Compound	Space group	System	Functional	Remark	Result
tetragonal MoMnAs	No. 129	-	DFT (PBEsol)	not the ground state	lowest optical phonon at the zone centre (negative if imaginary) 85.57 cm⁻¹
rhombohedral Sr₂SeI₂	No. 166	-	SevenNet-0+D3(BJ) (machine-learned potential)	-	lowest optical phonon at the zone centre (negative if imaginary) 42.29 cm⁻¹
fluorite-type nickel disilicide	-	(001) biaxial strain, ε = -0.75%	DFT (PBEsol)	-	lowest optical phonon at the zone centre (negative if imaginary) 311.6 cm⁻¹
trigonal Ti₂FeF₉	No. 164	-	r2SCAN meta-GGA	doubtful	lowest optical phonon at the zone centre (negative if imaginary) -1181 cm⁻¹
Al4W5	I4/mmm	-	DFT (PBEsol)	-	lowest optical phonon at the zone centre (negative if imaginary) -60.98 cm⁻¹
trigonal MoSn₄C₅	No. 156	-	PET-OMat-S (machine-learned potential)	-	lowest optical phonon at the zone centre (negative if imaginary) 49.41 cm⁻¹
Ti5ZnGe2	I4/mmm	-	SevenNet-0 (machine-learned potential)	-	lowest optical phonon at the zone centre (negative if imaginary) 105.2 cm⁻¹
cubic CSe₂ (carbon diselenide)	No. 205	-	vdW-DF2	-	lowest optical phonon at the zone centre (negative if imaginary) 23.34 cm⁻¹
orthorhombic Sr₂Al₂O₅	No. 71	-	MACE-MPA-0 (machine-learned potential)	-	lowest optical phonon at the zone centre (negative if imaginary) -58.37 cm⁻¹
monoclinic SnF₄ (tin(IV) fluoride)	No. 15	at a pressure of 2 GPa	HSE06+D3	-	lowest optical phonon at the zone centre (negative if imaginary) 123.7 cm⁻¹
tetragonal ordered Ga₀.₈Al₀.₂As	No. 82	(001) biaxial strain, ε = +1.5%	DFT-LDA	-	lowest optical phonon at the zone centre (negative if imaginary) 89.92 cm⁻¹
Al4BP5	R3m	-	PET-OMAD-S (machine-learned potential)	-	lowest optical phonon at the zone centre (negative if imaginary) 70.29 cm⁻¹
orthorhombic IrAsTe	No. 29	-	DFT (PBEsol)	-	lowest optical phonon at the zone centre (negative if imaginary) 101.7 cm⁻¹; onset of strong absorption (10 per μm) 1.687 eV; reflectance at 589 nm 52.40 %; refractive index at 589 nm 5.846; extinction coefficient at 589 nm 1.502; refractive index at 193 nm 1.435
rhombohedral K₄CuCl₅	No. 160	-	MACE-MPA-0 (machine-learned potential)	-	lowest optical phonon at the zone centre (negative if imaginary) -120.6 cm⁻¹
orthorhombic Co₆PdNi₅	No. 71	-	EAM (force field)	-	lowest optical phonon at the zone centre (negative if imaginary) 105.8 cm⁻¹
TiPo	P63/mmc	-	HSE06 hybrid DFT	-	lowest optical phonon at the zone centre (negative if imaginary) 73.10 cm⁻¹
trigonal TaNbInGe	No. 164	-	HSE06 hybrid DFT	doubtful: it relaxed to a cell whose proportions differ from the given one's by over 8%	lowest optical phonon at the zone centre (negative if imaginary) 64.96 cm⁻¹
cubic VPd₃	No. 221	-	MEAM (force field)	-	lowest optical phonon at the zone centre (negative if imaginary) 143.4 cm⁻¹
orthorhombic AuCuZn₂	No. 59	(001) biaxial strain, ε = -0.8%	DFT (PBEsol)	-	lowest optical phonon at the zone centre (negative if imaginary) 65.32 cm⁻¹
hexagonal LaCuO₂	No. 194	-	DFT (PBEsol)	-	lowest optical phonon at the zone centre (negative if imaginary) 29.52 cm⁻¹
triclinic C₆H₁₂N₂Te₄	No. 2	-	PBEsol+D3(BJ)	-	lowest optical phonon at the zone centre (negative if imaginary) 44.30 cm⁻¹
orthorhombic Mo₂IrCo₂Pt₃	No. 25	-	PET-OMat-S (machine-learned potential)	-	lowest optical phonon at the zone centre (negative if imaginary) 57.85 cm⁻¹
hexagonal ZrTaSi	No. 189	-	DFT (PBEsol)	-	lowest optical phonon at the zone centre (negative if imaginary) -59.66 cm⁻¹
hexagonal Na₃Sr₃Sb₂Bi	No. 189	-	PET-OMat-S (machine-learned potential)	-	lowest optical phonon at the zone centre (negative if imaginary) 54.65 cm⁻¹
tetragonal CaMnAlIn₂	No. 123	-	PET-OMat-S (machine-learned potential)	not the ground state	lowest optical phonon at the zone centre (negative if imaginary) 45.08 cm⁻¹
tetragonal Pt₂CoAl₃	No. 123	-	MACE-MPA-0 (machine-learned potential)	-	lowest optical phonon at the zone centre (negative if imaginary) 46.92 cm⁻¹
trigonal RbNaRuF₆	No. 149	-	SevenNet-0 (machine-learned potential)	-	lowest optical phonon at the zone centre (negative if imaginary) 45.78 cm⁻¹
tetragonal ScOs₂Ge₂	No. 139	-	MACE-MPA-0 (machine-learned potential)	-	lowest optical phonon at the zone centre (negative if imaginary) 52.02 cm⁻¹
Cu2In5	C2/m	-	SevenNet-0 (machine-learned potential)	doubtful: it relaxed to a cell whose proportions differ from the given one's by over 8%	lowest optical phonon at the zone centre (negative if imaginary) 14.06 cm⁻¹
SnPb9Si2	P-4m2	-	PET-OMAD-S (machine-learned potential)	-	lowest optical phonon at the zone centre (negative if imaginary) 15.83 cm⁻¹
cubic Na₃CaYS₄	No. 215	-	DFT (PBEsol)	-	lowest optical phonon at the zone centre (negative if imaginary) 65.07 cm⁻¹; mean electronic relative permittivity 3.984; long-wavelength refractive index (mean over directions) 1.996; birefringence (extraordinary less ordinary index) 0.000
monoclinic La₄AgO₇	No. 12	-	SevenNet-0 (machine-learned potential)	-	lowest optical phonon at the zone centre (negative if imaginary) 51.75 cm⁻¹